Computed values

4H-CSi, Pb-for-Si substitution (Pb_Si), 4H structure, h site of the Si sublattice, 1 × 10^20 charge-neutral defects per cm³; PBEsol (partly with r2SCAN force constants) + T-matrix and Boltzmann transport (remark: the same calculation in r2SCAN missed its lab check; from a small supercell, whose images affect the defect strongly); lattice thermal conductivity at 300 K (perpendicular to c) 136 W/(m K); lattice thermal conductivity at 300 K (along c) 119 W/(m K)
zinc-blende GaAs (space group F-43m), Pd on Ga's site, charge -1, no free-carrier scattering, 1e20 defects/cm³; HSE06 (partly with r2SCAN force constants) + T-matrix and Boltzmann transport (remark: the same calculation in r2SCAN missed its lab check on dopants that give free carriers; the defect's scattering is probably a little low; rough, as its electronic state depends on the k-points; rough, as an atom is too loosely held to be harmonic; the force constants are rough); lattice thermal conductivity at 300 K (with only the defect's force-constant change) 20.2 W/(m K)
w-AlN, Ti-for-Al substitution (Ti_Al), charge state q = 0, spin S = 1/2, defect density 1×10²⁰ cm⁻³; PBEsol (partly with r2SCAN force constants) + T-matrix and Boltzmann transport (remark: the same calculation in r2SCAN missed its lab check; leaves out scattering by the defect's spin or reorientation; the force constants are rough; sensitive to a small gap between the defect's levels); lattice thermal conductivity at 300 K (perpendicular to c) 145 W/(m K); lattice thermal conductivity at 300 K (along c) 142 W/(m K)
m-O₂Zr, F-for-O substitution (F_O), orientation average for 1×10²⁰ defects per cm³ of charge +1 on 3-coordinated O sites, excluding phonon scattering by free carriers; PBEsol (partly with r2SCAN force constants) + T-matrix and Boltzmann transport (remark: the same calculation in r2SCAN missed its lab check on dopants that give free carriers; the defect's scattering is probably a little low; the host's anharmonic force constants fit less well than usual); lattice thermal conductivity at 300 K (free paths limited by boundaries to 20 nm) 4.99 W/(m K); lattice thermal conductivity at 300 K (free paths limited by boundaries to 100 nm) 7.35 W/(m K); lattice thermal conductivity at 300 K (free paths limited by boundaries to 1000 nm) 9.61 W/(m K)
wurtzite OZn (space group P6₃mc, No. 186), Nb-for-Zn substitution (Nb_Zn), +3 charge state, 1 × 10²⁰ defects per cm³, excluding scattering by free carriers, isotropic average; PBEsol (partly with r2SCAN force constants) + T-matrix and Boltzmann transport (remark: the same calculation in r2SCAN missed its lab check on dopants that give free carriers; the change in the bonds probably reaches beyond the atoms calculated); lattice thermal conductivity at 300 K (with only the defect's mass change) 43.9 W/(m K)
diamond cubic Si, As at an interstitial site (Asᵢ), defects of charge +1, ignoring scattering from mobile carriers; PBEsol (partly with r2SCAN force constants) + T-matrix and Boltzmann transport (remark: the same calculation in r2SCAN missed its lab check on dopants that give free carriers; from a small supercell, whose images affect the defect strongly); lattice thermal conductivity at 300 K (1e17 defects/cm³) 131 W/(m K); lattice thermal conductivity at 300 K (1e18 defects/cm³) 126 W/(m K); lattice thermal conductivity at 300 K (1e19 defects/cm³) 101 W/(m K); lattice thermal conductivity at 300 K (1e20 defects/cm³) 53.8 W/(m K)
bixbyite In2O3 (space group Ia-3), Er on In's site, C2-symmetric In site, neutral; r2SCAN + T-matrix and Boltzmann transport (remark: this method missed its lab check); lattice thermal conductivity at 300 K (1e17 defects/cm³) 13.4 W/(m K); lattice thermal conductivity at 300 K (1e18 defects/cm³) 13.4 W/(m K); lattice thermal conductivity at 300 K (1e19 defects/cm³) 13.4 W/(m K); lattice thermal conductivity at 300 K (1e20 defects/cm³) 12.8 W/(m K); lattice thermal conductivity at 300 K (1e21 defects/cm³) 10.3 W/(m K)
diamond (C), substitutional Al (Al_C), charge state +1, 2 unpaired electrons, free-carrier scattering neglected, defect concentration 1 × 10²⁰ cm⁻³; HSE06 (partly with r2SCAN force constants) + T-matrix and Boltzmann transport (remark: the same calculation in r2SCAN missed its lab check on dopants that give free carriers; leaves out scattering by the defect's spin or reorientation; rough, as its spin state depends on the k-points); lattice thermal conductivity at 300 K (with only the defect's mass change) 1240 W/(m K); lattice thermal conductivity at 300 K (with only the defect's force-constant change) 793 W/(m K)
ZB InP, Ca-for-In substitution (Ca_In), defects of charge -1, ignoring scattering from mobile carriers; r2SCAN + T-matrix and Boltzmann transport (remark: this method missed its lab check on dopants that give free carriers; the defect's scattering is probably a little low); lattice thermal conductivity at 300 K (1e17 defects/cm³) 63.8 W/(m K); lattice thermal conductivity at 300 K (1e18 defects/cm³) 60.1 W/(m K); lattice thermal conductivity at 300 K (1e19 defects/cm³) 43.6 W/(m K); lattice thermal conductivity at 300 K (1e20 defects/cm³) 22.1 W/(m K); lattice thermal conductivity at 300 K (1e21 defects/cm³) 8.65 W/(m K)
α-Ge, substitutional Hf (Hf_Ge), uncharged, Hf shifted off its lattice site, akin to an interstitial next to a vacancy, 1E20 defects per cm³; r2SCAN + T-matrix and Boltzmann transport (remark: this method missed its lab check; rough, as its electronic state depends on the k-points); lattice thermal conductivity at 300 K (with only the defect's mass change) 42.0 W/(m K); lattice thermal conductivity at 300 K (with only the defect's force-constant change) 17.3 W/(m K)
cassiterite (O₂Sn), oxygen vacancies, charge state +2, free-carrier scattering neglected, directionally averaged; HSE06 (partly with r2SCAN force constants) + T-matrix and Boltzmann transport (remark: the same calculation in r2SCAN missed its lab check on dopants that give free carriers; the defect's scattering is probably a little low; a lower structure may have been missed; this charge state may not be the stable one); lattice thermal conductivity at 300 K (1e17 defects/cm³) 47.7 W/(m K); lattice thermal conductivity at 300 K (1e18 defects/cm³) 47.5 W/(m K); lattice thermal conductivity at 300 K (1e19 defects/cm³) 45.6 W/(m K); lattice thermal conductivity at 300 K (1e20 defects/cm³) 34.6 W/(m K); lattice thermal conductivity at 300 K (1e21 defects/cm³) 15.4 W/(m K)
zinc-blende GaP (space group F4̄3m, No. 216), Mg-for-Ga substitution (Mg_Ga), [defect] = 1×10²⁰ cm⁻³, q = -1, ignoring scattering from mobile carriers; r2SCAN + T-matrix and Boltzmann transport (remark: this method missed its lab check on dopants that give free carriers); lattice thermal conductivity at 300 K (with only the defect's mass change) 76.9 W/(m K)